DFT results

crystal; space group; system; theory; remark; result
a-InGaZnO (In:Ga:Zn = 1:1:2); -; "O atom (neighbours Ga at 1.83 Å (which has 4 O), Zn at 2.16 Å (5 O), Zn at 2.18 Å (5 O), In at 2.19 Å (5 O); 3.35 Å from the defect) at an O vacancy (charge +2; the missing O was bonded to 2 In and 2 Zn; nearest metals Zn at 1.7 Å, In at 2.6 Å, Ga at 3.0 Å, Zn at 3.1 Å and Zn at 3.2 Å)"; LAK on r²SCAN geometries; "such values missed their lab check; a learned potential made the glass; includes a lasting rearrangement of the glass"; "C_Q (e²qQ/h) of ¹⁷O 3.21 MHz; electric field gradient asymmetry parameter 0.66"
ZrO2 in the polar orthorhombic Pca2_1 structure with Y replacing 6.25% and Ti replacing 3.12% of the cations, charge-balanced by vacancies on 1.56% of the O sites; -; fully relaxed Zr29Y2TiO63 supercell, one special quasi-random structure; r²SCAN+rVV10; -; "effective coordination of Y atoms 6.8; d_mean(Y), bond length 2.272 Å; effective coordination of Zr atoms 6.7; d_mean(Zr), bond length 2.144 Å; effective coordination of Ti atoms 5.6; d_mean(Ti), bond length 1.987 Å"
non-crystalline HfO2; -; reaction Hf-O + CH3OH → Hf-OCH3 + H-O of one molecule with one Hf-O bond, a single bond of length 2.4 Å selected for low TS energy, target Hf bound to 6 O, departing O bound to 4 Hf at 88°, 122° and 132° from the bond; PBE0-D3(BJ) on r²SCAN+rVV10 geometries; "the same calculation in r2SCAN+rVV10 missed its lab check on reaction energies; a learned potential made the glass; other bonds change too; the search is unsure in glasses with a metal; the attacked bond doesn't fully break"; ΔrE relative to the infinitely separated molecule and glass, negative if exoergic 0.48 eV
a-InGaZnO (In:Ga:Zn = 1:3:6); -; metal with a share of the trapped electrons at an O vacancy (charge 0); LAK on r²SCAN geometries; "such values missed their lab check; a learned potential made the glass; some sites include a lasting rearrangement of the glass"; "arithmetic mean of the unsigned ⁶⁷Zn quadrupole couplings C_Q (eQV_zz/h) at 8 such zinc sites 19.6 MHz; 8-site minimum of the magnitude of C_Q = eQV_zz/h for Zn-67 where the atom in question is Zn 13.2 MHz; maximum magnitude of the ⁶⁷Zn quadrupolar coupling constant C_Q over 8 sites where that atom is Zn 28.6 MHz; standard deviation (1σ) of the magnitude of the ⁶⁷Zn quadrupolar coupling constant C_Q over 8 Zn sites 5.5 MHz"
gas-phase reaction [SnCl4]2 → 2 SnCl4; -; -; ωB97M(2)//PBE0-D3(BJ); the dimer is a loose pair; dissociation enthalpy at 298 K 12.8 kJ mol⁻¹
amorphous Si3N4 with 4.3 NH2 and 4.3 NH per nm²; -; "reaction [C5H7O2]* + MoCp2H2 → H* + [C5H7O2]MoH(C5H5)2 (MoCp2H2 = bis(cyclopentadienyl)dihydridomolybdenum) at a full inhibitor layer of acetylacetone (enol) (bound by Hacac + NH2* → C5H7O2* + NH3; 3.4 per nm²), less one molecule per cell,, 1.16 nm² cell"; r²SCAN+rVV10; "not checked against measurements; a higher saddle may lie on the way; a spectator ligand has slipped on or left its metal; an unconfirmed saddle; its edge-sharing tetrahedra may be unusually reactive; one patch of a glass that a learned potential made; the slab has a lower form"; "transition-state level, with the zero of energy at the separated reactants 3.94 eV; transition-state energy relative to the adsorbed state 4.68 eV"
wurtzite-type AlN with magnesium substituted on 4.17% and silicon on 4.17% of the cation sites; -; fully relaxed Al44Mg2Si2N48 supercell, one special quasi-random structure; r2SCAN; the same calculation in HSE06 missed its lab check; calculated energy band gap (counting any defect levels) 4.63 eV
a-InGaZnO (In:Ga:Zn = 1:1:4); -; O atom (bonded to 1 Ga and 3 Zn at 1.87 to 2.04 Å), melt-quench model no. 3, without defects; r²SCAN with semicore states; "such values missed their lab check; a learned potential made the glass"; C_Q (e²qQ/h) of ¹⁷O 2.44 MHz
*CH3CHCH2 → *CH3CCH2 + *H on theta-CuAl2(001) (Al-terminated); -; -; r²SCAN+rVV10//rev-vdW-DF2; the same calculation in rev-vdW-DF2 missed its lab check; "activation barrier relative to the adsorbed reactant 1.39 eV; transition-state level on the energy profile, with the gas-phase reactant as zero 0.08 eV"
amorphous oxide of In and Zn in the atomic ratio 1:3; -; "O atom (bonded to 1 In and 3 Zn; to 1 In and 4 Zn without the defect; 3.30 Å from the defect) at an O vacancy holding two H (charge +2; as one H on metal and a hydroxyl; the missing O was bonded to 1 In and 3 Zn; nearest metals Zn at 1.9 Å, Zn at 1.9 Å, In at 2.4 Å, Zn at 2.5 Å and Zn at 3.0 Å)"; HSE06 on r²SCAN geometries; "such values missed their lab check; a learned potential made the glass"; C_Q (e²qQ/h) of ¹⁷O 2.11 MHz
amorphous SiO2 with 4.1 OH per nm²; -; "reaction O-H* + AlMe2(OiPr) → O-AlMe2* + iPrOH (AlMe2(OiPr) = isopropoxodimethylaluminium) at a full inhibitor layer of acetic acid (bound by AcOH + OH* → C2H3O2* + H2O; 3.4 per nm²), less one molecule per cell,, 1.45 nm² cell, gas at 10 Pa"; transition-state theory on r²SCAN+rVV10; "not checked against measurements; one patch of a glass that a learned potential made; the slab has a lower form; with estimated vibrations"; "Arrhenius activation energy of the reaction from the adsorbed state at 250 °C 0.45 eV; log10 of the forward prefactor in s⁻¹ at 250 °C, with the adsorbed state as the initial state 13.1; base-10 logarithm of the unimolecular rate constant from the adsorbed state in s⁻¹ at 250 °C 8.8; base-10 logarithm of the reverse rate coefficient in s⁻¹ at 250 °C 4.3; Arrhenius activation energy for desorption of the gaseous product at 250 °C 0.93 eV; lg(A/s⁻¹), desorption of the gaseous product, T = 250 °C 17.0"
gaseous AsCl2(SH); -; name: dichloro(sulfanyl)arsine; ωB97X-D3(BJ); -; "zero-point energy 0.340 eV; lowest harmonic vibrational frequency 122 cm⁻¹; highest harmonic vibrational frequency 2740 cm⁻¹"
interstitial H near the interface of amorphous SiO2 on amorphous InGaZnO4; -; 0.3 Å into the amorphous SiO2 from interface 2, bonded to 1 O at charge +1, bonded to 1 In + 1 Zn at charge -1; HSE06; "one site in one model; one charge is only metastable; the H stays a proton, with its electrons on the stack's own atoms; a charge may be bound only by the small cell; its depth differs with its charge; this method missed its lab check"; "thermodynamic charge-state transition energy (+1/0) measured from the valence band top of amorphous InGaZnO4 3.45 eV; trap depth below the conduction band of amorphous InGaZnO4, +1/0 transition -0.82 eV; thermodynamic charge-state transition energy (+1/0) measured from the valence band top of amorphous SiO2 4.59 eV; trap depth below the conduction band of amorphous SiO2, +1/0 transition 2.89 eV"
gaseous Mo(NH2)3⁺; -; triplet, cation of: triamidomolybdenum; ωB97X-D3(BJ); -; "Hirshfeld partial charge on molybdenum 0.92 e; lowest Hirshfeld group charge among the amido ligands 0.00 e; highest Hirshfeld charge on an NH2 ligand 0.04 e; Hirshfeld spin population ρ_spin(Mo) 1.87; lowest Hirshfeld group spin population among the amido ligands 0.04; highest Hirshfeld spin population of any NH2 group 0.06"
amorphous InGaZnO4 of low density (5.53 g/cm³); -; "Ga atom (bonded to 4 O; 3.29 Å from the defect) at an O vacancy (charge 0; the missing O was bonded to 1 In, 1 Ga and 1 Zn; nearest metals Ga at 1.5 Å, Zn at 1.7 Å, In at 2.1 Å, Ga at 2.8 Å and Ga at 3.3 Å)"; LAK on r²SCAN geometries; "such values missed their lab check; a learned potential made the glass"; ⁷¹Ga quadrupole coupling C_Q (eQV_zz/h) 13.7 MHz
N on O's site in amorphous Ga-Zn oxide (Ga:Zn = 5:1); -; at an O site originally bonded to Ga at 1.83 Å, Ga at 1.86 Å, Ga at 1.93 Å, Fermi level at the conduction band minimum, against ½N2 and ½O2; r2SCAN; "a learned potential made the glass; not checked against measurements, and a related check on crystals missed; one site in one model"; formation energy in charge state +1 5.72 eV
polar orthorhombic Hf0.5Zr0.5O2 (space group 29) with a cation-site Ge fraction of 6.25%; -; on a (111) polar-phase template at 0% epitaxial strain, in its own energetically favored orientation, one Hf15Zr15Ge2O64 quasirandom configuration; r²SCAN+rVV10; not checked against measurements; ΔE relative to the polar Pca2_1 film 0.0 meV per formula unit
a-InGaZnO (In:Ga:Zn = 2:1:1); -; Ga atom (bonded to 4 O at 1.76 to 1.88 Å), melt-quench model no. 7, without defects; r²SCAN with semicore states; "such values missed their lab check; a learned potential made the glass"; ⁷¹Ga quadrupole coupling C_Q (eQV_zz/h) -24.6 MHz
bare Co(0001); -; bis(ethylcyclopentadienyl)ruthenium adsorbed, 0.84 nm² cell; optB88-vdW//r²SCAN+rVV10; "not checked against measurements; a lower, reacted state exists; crowded by its periodic images"; adsorption energy for molecular (undissociated) adsorption, negative if favourable -1.13 eV
Al(CH3)3F* fragmentation step giving Al(CH3)2F* + CH3* on an Ru(0001) slab; -; -; harmonic transition-state theory on r²SCAN+rVV10//rev-vdW-DF2; "the same calculation in rev-vdW-DF2 missed its lab check on barriers; a bond is so stretched that an adsorbate may be little more than its pieces; a pose with a barely broken bond is lower; a reactant or product has no intact minimum"; "log10 of the forward rate constant in s⁻¹ at 200 °C 12.0; log10 of the forward rate constant in s⁻¹ at 300 °C 12.0; log10 of the forward rate constant in s⁻¹ at 400 °C 12.0"
gas-phase ion-pair dissociation e⁻ + SnCl2(AsH3) → SnCl(AsH3)⁺ + Cl⁻ + e⁻; -; -; ωB97M-V//ωB97X-D3(BJ); not checked against measurements; minimum energy thermochemically required for the reaction at 0 K 6.82 eV
W native oxide, modeled as a-WO3 with 4.1 OH/nm²; -; "reaction [C4H9S]* + MoO2Cl2 → Cl* + [C4H9S]MoO2Cl at a full inhibitor layer of butanethiol (bound by BuSH + OH* → C4H9S* + H2O; 4.1 per nm²), less one molecule per cell,, lateral cell area 1.46 nm², under 10 Pa of gas"; transition-state theory on ωB97M-V//r²SCAN+rVV10; "not checked against measurements; from a constrained structure, not a true saddle; in the adsorbed product the ligand only bridges to the surface; one patch of a glass that a learned potential made; other bonds change too; with estimated vibrations"; base-10 logarithm of the reverse rate coefficient in s⁻¹ at 400 °C 10.0
HfZrO4; Cmmm; Ti incorporated on the Zr sublattice; r²SCAN with HSE06 band edges; "the carriers may be the host's own; a charge may not be stable; this method missed its lab check"; lowest stable charge state -2 e
electron attachment to an isolated AlH2(CF3) molecule with dissociation into neutral AlH2 and the CF3⁻ anion; -; -; r²SCAN-D4//ωB97X-D3(BJ); not checked against measurements; minimum energy thermochemically required for the reaction at 0 K 1.58 eV
reaction HfH2F2(g) + e⁻ → HfHF2⁻(g) + H(g); -; -; B2GP-PLYP-D3(BJ)//ωB97X-D3(BJ); not checked against measurements; minimum energy thermochemically required for the reaction at 0 K 2.48 eV
RuAl; Pm-3m; (3 -1 1) face, unreconstructed, vicinal to Al-ended (100), third lowest-energy edge termination in PBEsol at midway chemical potentials, whose least coordinated atom is Al with 7 neighbours, with 1 fewer Al atom per period than the crystal and its terraces would have; LDA on rescaled PBEsol geometries; not checked against measurements; γ_surf (chemical potentials midway between the pure elements' limits) 2.63 J m⁻²
hydrogen diffusion from below toward the Rh(110) surface; -; 1.6 hydrogen atoms per square nanometer, reaching the best surface site from the best buried site no deeper than 2.15 Å; RPBE on rescaled rev-vdW-DF2 geometries; -; effective barrier for the overall process, ZPE not included 0.04 eV
gaseous GeMe(SiH3); -; name: methyl(silyl)germanium; binary-encounter-Bethe (BEB) theory on Hartree-Fock orbitals with an ωB97M-V threshold; not checked against measurements; "total ionization cross section at an incident electron energy of 70 eV 11.5 Å²; total ionization cross section at an incident electron energy of 100 eV 10.6 Å²; total ionization cross section at an incident electron energy of 200 eV 7.83 Å²; total ionization cross section at an incident electron energy of 500 eV 4.33 Å²; total ionization cross section at an incident electron energy of 1000 eV 2.56 Å²"
reaction Al(Cp)* → Al* + (Cp)* on Al/Co-terminated CoAl(110); -; -; optB88-vdW//rev-vdW-DF2; the same calculation in rev-vdW-DF2 missed its lab check; "activation barrier relative to the adsorbed reactant 1.02 eV; transition-state level on the energy profile, with the gas-phase reactant as zero -1.92 eV"
a-InGaZnO (In:Ga:Zn = 5:1:3); -; O atom (neighbours Ga at 1.83 Å (which has 4 O), In at 2.03 Å (5 O), In at 2.15 Å (6 O)), quenched sample no. 3, free of defects, convolved with a 1 eV broadening function, energies calibrated on the observed peak of ZnO; r²SCAN with a full core hole; "such values missed their lab check; a learned potential made the glass"; "oxygen K-edge photoabsorption onset (defined by σ reaching 0.25 Mb) 532.04 eV; centre of gravity of the oxygen K-edge X-ray absorption spectrum over 528–548 eV 538.70 eV; O K-edge XAS peak position (1st of 3 peaks) 535.1 eV; energy position of oxygen K-edge XANES peak 2 of 3 541.7 eV; energy position of peak 3 of 3 in the O K-edge absorption spectrum 545.9 eV"
clean Mo(110); -; reaction HfCl4 → HfCl3* + Cl* (dissociative adsorption), 1.12 nm² supercell; RPBE//r²SCAN+rVV10; not checked against measurements; "ΔE_ads before reaction (negative if bound) -0.99 eV; reaction energy relative to the separated reactants -0.92 eV; best-site reaction energy, separated reactants to product (best of the sites found) -1.31 eV"
free-standing monolayer GaTe; -; -; r²SCAN+rVV10; such values missed their lab check; valence-band-maximum energy with respect to the vacuum level -5.54 eV